{"compound": "monoclinic Mg2Sn4BiAs3", "space_group": "Cm", "method": "PBEsol", "volume [Å³ per atom]": 25.4}
{"compound": "LiMgTlO3", "space_group": "Imm2", "method": "rSCAN", "hole mass (harmonic mean over directions) [m_e]": 1.854}
{"compound": "cubic Ti2CoPb", "space_group": "F-43m", "method": "LDA", "calculated band gap [eV]": 0.00}
{"compound": "rhombohedral Li4NBr", "space_group": "R-3m", "method": "PET-MAD-S 1.6 (machine-learned potential)", "formation energy [eV per atom]": -0.94}
{"compound": "tetragonal KCuF2", "space_group": "I-42d", "method": "r2SCAN", "lowest optical phonon at the zone centre (negative if imaginary) [cm⁻¹]": -197.1}
{"compound": "tetragonal CdZn2Ga", "space_group": "P4/mmm", "system": "cell parameters taken from AuZn2Ga", "method": "HSE06", "density of states within about 0.2 eV of the Fermi level [states/eV per atom]": 0.230}
{"compound": "rhombohedral RbB2NbO6", "space_group": "R-3", "method": "N12", "bulk modulus [GPa]": 50}
{"compound": "rhombohedral SrYB2O6", "space_group": "R-3", "method": "MACE-MPA-0 (machine-learned potential)", "shear modulus (Hill average) [GPa]": 25.95, "Young's modulus (Hill average) [GPa]": 69.91, "elastic constant C11 [GPa]": 140.6, "elastic constant C12 [GPa]": 66.61, "elastic constant C13 [GPa]": 57.83, "elastic constant C33 [GPa]": 77.96}
{"compound": "trigonal CdIr2Sn2", "space_group": "P-3m1", "method": "r2SCAN", "remark": "without LO-TO splitting", "highest zone-center phonon frequency [cm⁻¹]": 189}
{"compound": "hexagonal Mg3CuAl3Si2", "space_group": "P-62m", "method": "rSCAN", "remark": "doubtful: it includes the strain energy of another functional's geometry", "formation energy [eV per atom]": -0.16}
{"compound": "rhombohedral YIn3O6", "space_group": "R3", "method": "r2SCAN", "volume [Å³ per atom]": 13.2}
{"compound": "trigonal KPbIrH6", "space_group": "P3m1", "method": "r2SCAN", "static dielectric constant": 22.3}